With r2SCAN+SOC, we obtain for CuAl2-type AgIn2 (r²SCAN geometry) a resistivity–mean free path product for transport along a, constant-λ approximation of 9.64 ×10⁻¹⁶ Ω m², a product of bulk resistivity and electron mean free path for current along c, with constant mean free path of 9.83 ×10⁻¹⁶ Ω m² and a resistivity × mean free path (constant MFP, based on direction-averaged conductivity) of 9.70 ×10⁻¹⁶ Ω m².

Calculations on zirconium tin carbide MAX phase (P6_3/mmc) (r²SCAN geometry) with HSE06 hybrid DFT yield a resistivity–mean free path product for transport along a, constant-λ approximation of 12.4 ×10⁻¹⁶ Ω m², a product of bulk resistivity and electron mean free path for current along c, with constant mean free path of 23.9 ×10⁻¹⁶ Ω m² and a resistivity × mean free path (constant MFP, based on direction-averaged conductivity) of 14.8 ×10⁻¹⁶ Ω m².

With r2SCAN meta-GGA, we obtain for the Ba-Pb compound BaPb (Cmcm) (relaxed using the r2SCAN functional, c the shortest axis and b the longest) a resistivity–mean free path product for transport along a, constant-λ approximation of 54.4 ×10⁻¹⁶ Ω m², a ρλ along the b axis at constant λ of 179 ×10⁻¹⁶ Ω m², a product of bulk resistivity and electron mean free path for current along c, with constant mean free path of 39.0 ×10⁻¹⁶ Ω m² and a resistivity × mean free path (constant MFP, based on direction-averaged conductivity) of 60.5 ×10⁻¹⁶ Ω m².

With DFT (PBEsol), we obtain for Ni2SbTe2 (P63/mmc) (r2SCAN structure) (remark: without dispersion, so weakly bound layers or chains may lie too far apart) a resistivity–mean free path product for transport along a, constant-λ approximation of 14.4 ×10⁻¹⁶ Ω m², a product of bulk resistivity and electron mean free path for current along c, with constant mean free path of 43.7 ×10⁻¹⁶ Ω m² and a resistivity × mean free path (constant MFP, based on direction-averaged conductivity) of 18.5 ×10⁻¹⁶ Ω m².

Calculations on beta1-Cu3Al (Fm-3m) with r2SCAN+SOC (remark: not checked against measurements; the lattice has imaginary phonons at 295 K in one or more functionals) yield a ρλ at constant λ of 7.17 ×10⁻¹⁶ Ω m².

Calculations on ZrPt (Cmcm) (r2SCAN structure, axes a < c < b) with r2SCAN+SOC (remark: the lattice has imaginary phonons at 295 K in one or more functionals) yield a resistivity–mean free path product for transport along a, constant-λ approximation of 13.4 ×10⁻¹⁶ Ω m², a ρλ along the b axis at constant λ of 27.5 ×10⁻¹⁶ Ω m², a product of bulk resistivity and electron mean free path for current along c, with constant mean free path of 23.6 ×10⁻¹⁶ Ω m² and a resistivity × mean free path (constant MFP, based on direction-averaged conductivity) of 19.6 ×10⁻¹⁶ Ω m².

With r2SCAN+SOC, we obtain for Y4RuCd (F-43m) (r2SCAN structure) a ρλ at constant λ of 64.5 ×10⁻¹⁶ Ω m².

With DFT (PBEsol), we obtain for Hf2Co (Fd-3m) (r2SCAN structure) a ρλ at constant λ of 25.5 ×10⁻¹⁶ Ω m².

Calculations on MgIn3 (Pm-3m) (r2SCAN structure) with DFT (PBEsol) yield a ρλ at constant λ of 9.41 ×10⁻¹⁶ Ω m².

Calculations on ordered Mg0.5Zn0.5Ag (Fm-3m) with r2SCAN+SOC (remark: not checked against measurements) yield a ρλ at constant λ of 8.85 ×10⁻¹⁶ Ω m².

With HSE06 hybrid DFT, we obtain for the lanthanum gold antimonide LaAuSb2 (P4/nmm) (r²SCAN geometry) (remark: without dispersion, so weakly bound layers or chains may lie too far apart) a resistivity–mean free path product for transport along a, constant-λ approximation of 17.9 ×10⁻¹⁶ Ω m², a product of bulk resistivity and electron mean free path for current along c, with constant mean free path of 179 ×10⁻¹⁶ Ω m² and a resistivity × mean free path (constant MFP, based on direction-averaged conductivity) of 25.6 ×10⁻¹⁶ Ω m².

With r2SCAN+SOC, we obtain for the Os-Al compound Os2Al3 (I4/mmm) (r²SCAN geometry) a resistivity–mean free path product for transport along a, constant-λ approximation of 12.2 ×10⁻¹⁶ Ω m², a product of bulk resistivity and electron mean free path for current along c, with constant mean free path of 48.8 ×10⁻¹⁶ Ω m² and a resistivity × mean free path (constant MFP, based on direction-averaged conductivity) of 16.3 ×10⁻¹⁶ Ω m².

With HSE06 hybrid DFT, we obtain for the calcium platinum silicide CaPtSi (P2_1/c) (after r2SCAN structural relaxation, unit cell with b < a < c) a resistivity × mean free path (constant MFP, based on direction-averaged conductivity) of 39.9 ×10⁻¹⁶ Ω m².

Calculations on the scandium rhodium germanide ScRhGe (Pnma) (after r2SCAN structural relaxation, unit cell with b < a < c) with r2SCAN+SOC yield a resistivity–mean free path product for transport along a, constant-λ approximation of 35.5 ×10⁻¹⁶ Ω m², a ρλ along the b axis at constant λ of 20.7 ×10⁻¹⁶ Ω m², a product of bulk resistivity and electron mean free path for current along c, with constant mean free path of 29.4 ×10⁻¹⁶ Ω m² and a resistivity × mean free path (constant MFP, based on direction-averaged conductivity) of 27.2 ×10⁻¹⁶ Ω m².

With LAK, we obtain for the lanthanum vanadium nitride La3V2N6 (I4/mmm) (r²SCAN geometry) a resistivity–mean free path product for transport along a, constant-λ approximation of 22.5 ×10⁻¹⁶ Ω m², a product of bulk resistivity and electron mean free path for current along c, with constant mean free path of 281 ×10⁻¹⁶ Ω m² and a resistivity × mean free path (constant MFP, based on direction-averaged conductivity) of 32.5 ×10⁻¹⁶ Ω m².

With HSE06 hybrid DFT, we obtain for the Sr-Hg compound Sr3Hg2 (P4/mbm) (r²SCAN geometry) (remark: a lower, magnetic state may exist) a resistivity–mean free path product for transport along a, constant-λ approximation of 26.4 ×10⁻¹⁶ Ω m², a product of bulk resistivity and electron mean free path for current along c, with constant mean free path of 17.5 ×10⁻¹⁶ Ω m² and a resistivity × mean free path (constant MFP, based on direction-averaged conductivity) of 22.6 ×10⁻¹⁶ Ω m².

Calculations on ThCr2Si2-type BaRu2As2 (r²SCAN geometry) with DFT (PBEsol) yield a resistivity–mean free path product for transport along a, constant-λ approximation of 24.2 ×10⁻¹⁶ Ω m², a product of bulk resistivity and electron mean free path for current along c, with constant mean free path of 35.3 ×10⁻¹⁶ Ω m² and a resistivity × mean free path (constant MFP, based on direction-averaged conductivity) of 27.0 ×10⁻¹⁶ Ω m².

With HSE06 hybrid DFT, we obtain for TlCuSe2 (I-42d) (r2SCAN structure) (remark: its Fermi surface is small, so slight doping could change this greatly; it has a gap, or nearly one, in some functional, so may be no metal) a resistivity–mean free path product for transport along a, constant-λ approximation of 5420 ×10⁻¹⁶ Ω m², a product of bulk resistivity and electron mean free path for current along c, with constant mean free path of 8650 ×10⁻¹⁶ Ω m² and a resistivity × mean free path (constant MFP, based on direction-averaged conductivity) of 6190 ×10⁻¹⁶ Ω m².

Calculations on antiperovskite Sc3PbB (r²SCAN geometry) with DFT (PBEsol) yield a ρλ at constant λ of 58.3 ×10⁻¹⁶ Ω m².

With HSE06 hybrid DFT, we obtain for YTe3 (yttrium tritelluride) (Cmcm) (r2SCAN-relaxed structure, a < c < b) (remark: without dispersion, so weakly bound layers or chains may lie too far apart) a resistivity–mean free path product for transport along a, constant-λ approximation of 14.0 ×10⁻¹⁶ Ω m², a ρλ along the b axis at constant λ of 3620 ×10⁻¹⁶ Ω m², a product of bulk resistivity and electron mean free path for current along c, with constant mean free path of 14.0 ×10⁻¹⁶ Ω m² and a resistivity × mean free path (constant MFP, based on direction-averaged conductivity) of 20.9 ×10⁻¹⁶ Ω m².

With TASK, we obtain for the calcium nickel silicide CaNi2Si (P6_3/mmc) (remark: not checked against measurements) a resistivity–mean free path product for transport along a, constant-λ approximation of 7.16 ×10⁻¹⁶ Ω m², a product of bulk resistivity and electron mean free path for current along c, with constant mean free path of 43.0 ×10⁻¹⁶ Ω m² and an orientation-averaged ρ₀λ figure of merit in the constant-mean-free-path approximation of 9.91 ×10⁻¹⁶ Ω m².

Calculations on the zirconium copper phosphide ZrCu2P2 (P-3m1) (r²SCAN geometry) with LAK yield a resistivity–mean free path product for transport along a, constant-λ approximation of 55.9 ×10⁻¹⁶ Ω m², a product of bulk resistivity and electron mean free path for current along c, with constant mean free path of 33.8 ×10⁻¹⁶ Ω m² and a resistivity × mean free path (constant MFP, based on direction-averaged conductivity) of 45.9 ×10⁻¹⁶ Ω m².

Calculations on the magnesium osmium boride MgOs3B4 (Cmcm) (r2SCAN-relaxed structure, a < c < b) with LAK yield a resistivity–mean free path product for transport along a, constant-λ approximation of 16.9 ×10⁻¹⁶ Ω m², a ρλ along the b axis at constant λ of 56.0 ×10⁻¹⁶ Ω m², a product of bulk resistivity and electron mean free path for current along c, with constant mean free path of 10.5 ×10⁻¹⁶ Ω m² and a resistivity × mean free path (constant MFP, based on direction-averaged conductivity) of 17.5 ×10⁻¹⁶ Ω m².

With LAK, we obtain for IrPdB (Fdd2) (r2SCAN structure, axes c < a < b) a resistivity–mean free path product for transport along a, constant-λ approximation of 14.5 ×10⁻¹⁶ Ω m², a ρλ along the b axis at constant λ of 26.0 ×10⁻¹⁶ Ω m², a product of bulk resistivity and electron mean free path for current along c, with constant mean free path of 14.6 ×10⁻¹⁶ Ω m² and a resistivity × mean free path (constant MFP, based on direction-averaged conductivity) of 17.1 ×10⁻¹⁶ Ω m².

Calculations on the Mg-In compound MgIn (P4/mmm) (r²SCAN geometry) with r2SCAN meta-GGA yield a resistivity–mean free path product for transport along a, constant-λ approximation of 7.77 ×10⁻¹⁶ Ω m², a product of bulk resistivity and electron mean free path for current along c, with constant mean free path of 8.75 ×10⁻¹⁶ Ω m² and a resistivity × mean free path (constant MFP, based on direction-averaged conductivity) of 8.07 ×10⁻¹⁶ Ω m².

Calculations on CsCl-type CaPd (Pm-3m) (r2SCAN structure) with DFT (PBEsol) yield a ρλ at constant λ of 16.6 ×10⁻¹⁶ Ω m².

Calculations on the calcium palladium germanide Ca2Pd3Ge (R-3m) with LAK (remark: not checked against measurements) yield a resistivity–mean free path product for transport along a, constant-λ approximation of 32.9 ×10⁻¹⁶ Ω m², a product of bulk resistivity and electron mean free path for current along c, with constant mean free path of 16.8 ×10⁻¹⁶ Ω m² and an orientation-averaged ρ₀λ figure of merit in the constant-mean-free-path approximation of 25.0 ×10⁻¹⁶ Ω m².

With LAK, we obtain for the Ca-Sn compound CaSn3 (Pm-3m) (r²SCAN geometry) (remark: the lattice has imaginary phonons at 295 K in one or more functionals) a ρλ at constant λ of 18.2 ×10⁻¹⁶ Ω m².

Calculations on D024 ZrPt3 (P63/mmc) (r2SCAN structure) with LAK yield a resistivity–mean free path product for transport along a, constant-λ approximation of 78.5 ×10⁻¹⁶ Ω m², a product of bulk resistivity and electron mean free path for current along c, with constant mean free path of 39.1 ×10⁻¹⁶ Ω m² and a resistivity × mean free path (constant MFP, based on direction-averaged conductivity) of 58.8 ×10⁻¹⁶ Ω m².

Calculations on MAX-phase V2GaC (r²SCAN geometry) with LAK yield a resistivity–mean free path product for transport along a, constant-λ approximation of 9.75 ×10⁻¹⁶ Ω m², a product of bulk resistivity and electron mean free path for current along c, with constant mean free path of 21.1 ×10⁻¹⁶ Ω m² and a resistivity × mean free path (constant MFP, based on direction-averaged conductivity) of 11.9 ×10⁻¹⁶ Ω m².

With RPBE, we obtain for L12 MgAg3 (remark: not checked against measurements) a ρλ at constant λ of 8.92 ×10⁻¹⁶ Ω m².

With r2SCAN meta-GGA, we obtain for ScCo2Si2 (I4/mmm) (r2SCAN structure) a resistivity–mean free path product for transport along a, constant-λ approximation of 17.8 ×10⁻¹⁶ Ω m², a product of bulk resistivity and electron mean free path for current along c, with constant mean free path of 10.5 ×10⁻¹⁶ Ω m² and a resistivity × mean free path (constant MFP, based on direction-averaged conductivity) of 14.4 ×10⁻¹⁶ Ω m².